Computed values

isolated system of one neutral calcium atom and one neutral palladium atom, lowest state found, classical two-body scattering using the repulsive portion of V(R), COM collision energy / scalar-relativistic ωB97M-V (remark: not checked against measurements) / σ_MT(E = 100 eV) 3.87 Å² / σ_MT(E = 300 eV) 2.43 Å² / σ_MT(E = 1000 eV) 1.35 Å² / σ_MT(E = 3000 eV) 0.674 Å²
isolated system of one neutral cobalt atom and one neutral tin atom, lowest state found, classical two-body scattering using the repulsive portion of V(R), COM collision energy / scalar-relativistic PBE0 (remark: not checked against measurements) / σ_MT(E = 100 eV) 4.38 Å² / σ_MT(E = 300 eV) 2.75 Å² / σ_MT(E = 1000 eV) 1.47 Å² / σ_MT(E = 3000 eV) 0.788 Å²
an isolated pair of neutral Tc and Ir atoms, lowest electronic state found, classical scattering by the repulsive part of the potential, by centre-of-mass energy / scalar-relativistic ωB97M-V (remark: not checked against measurements) / σ_MT(E = 100 eV) 4.81 Å² / σ_MT(E = 300 eV) 3.30 Å² / σ_MT(E = 1000 eV) 1.98 Å² / σ_MT(E = 3000 eV) 1.12 Å²
isolated system of one neutral copper atom and one neutral arsenic atom, lowest state found, classical two-body scattering using the repulsive portion of V(R), COM collision energy / scalar-relativistic MP2 (remark: not checked against measurements) / σ_MT(E = 100 eV) 3.59 Å² / σ_MT(E = 300 eV) 2.31 Å²